Q: What does PBEsol give for ZnMg$_3$O$_4$ (Pmm2, orthorhombic) (-0.75% (010) biaxial strain)?
A: The strain energy is 1.138 meV/atom and the average in-plane normal stress (+ tensile, − compressive) is -2.014 GPa.

Task: estimate the PET-OMAD-S (machine-learned potential) result for Li2TaNbO6 (Amm2) (+4.5% biaxial strain in the (100) plane).
Answer: strain energy 17.36 meV/atom and average in-plane normal stress (+ tensile, − compressive) 4.124 GPa

Task: estimate the PET-OMat-S (machine-learned potential) result for NiCo$_5$Fe$_4$ (P4/mmm, tetragonal) (uniaxial [100] strain of +3%).
Answer: strain energy 1.990 meV/atom and σ (uniaxial, tension positive) 1.901 GPa

Q: What does LDA give for InTe (I4/mcm) (+1% biaxial strain in the (001) plane)?
A: The strain energy is 0.991 meV/atom and the average in-plane normal stress (+ tensile, − compressive) is 0.441 GPa.

Q: What does GFN1-xTB (tight binding) give for SnSi$_7$ (R3m, rhombohedral) (+2% biaxial (0001) strain at constant perpendicular cell length)?
A: The strain energy is 9.718 meV/atom and the average in-plane normal stress (+ tensile, − compressive) is 3.132 GPa.

Q: What does r²SCAN give for Al$_3$InAs$_4$ (Amm2, orthorhombic) (-1% (010) biaxial strain)?
A: The strain energy is 2.195 meV/atom and the average in-plane normal stress (+ tensile, − compressive) is -1.478 GPa.

Task: estimate the PBE+D3(BJ) result for InGaPSb (P3m1) (-1.2% biaxial strain in the (0001) plane).
Answer: strain energy 3.637 meV/atom and average in-plane normal stress (+ tensile, − compressive) -1.644 GPa

Task: estimate the PBEsol result for HfZrN2 (P4/nmm) (-3.6% biaxial strain in the (110) plane, other dimensions held).
Answer: strain energy 76.66 meV/atom and average in-plane normal stress (+ tensile, − compressive) -32.64 GPa

Task: estimate the PET-OMAD-S (machine-learned potential) result for CuBaF$_4$ (Cmc2$_1$, orthorhombic) (-3% strain along [001], no Poisson relaxation).
Answer: strain energy 4.580 meV/atom and σ (uniaxial, tension positive) -3.622 GPa

Task: estimate the PET-OMat-S (machine-learned potential) result for B1 tantalum(IV) carbide (-2% (001) biaxial strain).
Answer: strain energy 22.80 meV/atom and average in-plane normal stress (+ tensile, − compressive) -17.15 GPa

Task: estimate the PBE result for copper diarsenate (C2, monoclinic) (+2% biaxial (100) strain at constant perpendicular cell length) (remark: not the ground state; doubtful).
Answer: strain energy 6.394 meV/atom

Q: What does PET-OMAD-S (machine-learned potential) give for Nb$_3$TaP$_4$ (Pm, monoclinic) (uniaxial [001] strain of +1%)?
A: The strain energy is 0.818 meV/atom and the σ (uniaxial, tension positive) is 1.693 GPa.

Q: What does PET-OMAD-S (machine-learned potential) give for Sn$_3$Sr$_2$BaO$_9$ (P4/mmm, tetragonal) (+2.4% strain along [110], no Poisson relaxation)?
A: The strain energy is 6.293 meV/atom and the σ (uniaxial, tension positive) is 6.031 GPa.

Task: estimate the MACE-MPA-0 (machine-learned potential) result for NbRuSr$_2$O$_6$ (I4/m, tetragonal) (+1.6% (001) biaxial strain).
Answer: strain energy 4.457 meV/atom and average in-plane normal stress (+ tensile, − compressive) 3.349 GPa

Task: estimate the PBE+rVV10L result for NbFeSe$_4$ (Cm, monoclinic) (+0.5% (100) biaxial strain) (remark: doubtful: it includes the strain energy of another functional's geometry).
Answer: strain energy -1.615 meV/atom

Task: estimate the SevenNet-0+D3(BJ) (machine-learned potential) result for Ti$_3$HfO$_8$ (P2/m, monoclinic) (-1.5% (100) biaxial strain).
Answer: strain energy 4.083 meV/atom and average in-plane normal stress (+ tensile, − compressive) -3.955 GPa

Q: What does BKS (force field) give for silicon(IV) oxide (I4$_1$/amd, tetragonal) (+3% (100) biaxial strain)?
A: The strain energy is 27.33 meV/atom and the average in-plane normal stress (+ tensile, − compressive) is 16.62 GPa.

Q: What does SevenNet-0 (machine-learned potential) give for Hf2Ti3N5 (C2/m) (-2.4% biaxial strain in the (001) plane, other dimensions held)?
A: The strain energy is 26.19 meV/atom and the average in-plane normal stress (+ tensile, − compressive) is -17.52 GPa.

Task: estimate the PET-MAD-S 1.6 (machine-learned potential) result for Ga$_2$CuAgSe$_4$ (I$\bar{4}$, tetragonal) (-1% (001) biaxial strain).
Answer: strain energy 0.918 meV/atom and average in-plane normal stress (+ tensile, − compressive) -0.632 GPa

Task: estimate the Stillinger-Weber (force field) result for Cd4HgSe2Te3 (Imm2) (-0.5% biaxial strain in the (100) plane).
Answer: strain energy 0.428 meV/atom and average in-plane normal stress (+ tensile, − compressive) -0.431 GPa

Task: estimate the LDA result for O1-nickel(IV) oxide (P$\bar{3}$m1, trigonal) (+0.75% (0001) biaxial strain).
Answer: strain energy 1.438 meV/atom and average in-plane normal stress (+ tensile, − compressive) 3.328 GPa

Q: What does MACE-MPA-0 (machine-learned potential) give for YLa$_5$O$_9$ (P3m1, trigonal) (+1.5% biaxial (11$\bar{2}$0) strain at constant perpendicular cell length)?
A: The strain energy is 4.936 meV/atom and the average in-plane normal stress (+ tensile, − compressive) is 3.188 GPa.

Task: estimate the PET-OMAD-S (machine-learned potential) result for a two-dimensional crystal of MoWO$_6$ (in-plane uniaxial ε = -1%, ⊥ shortest lattice translation) (remark: doubtful).
Answer: strain energy 0.906 meV/atom and σ$_{2D}$ (uniaxial, tensile positive) -2.283 N/m

Q: What does PBEsol give for ScInAl4N6 (Cm) (+0.75% biaxial strain in the (010) plane)?
A: The strain energy is 1.053 meV/atom and the average in-plane normal stress (+ tensile, − compressive) is 2.263 GPa.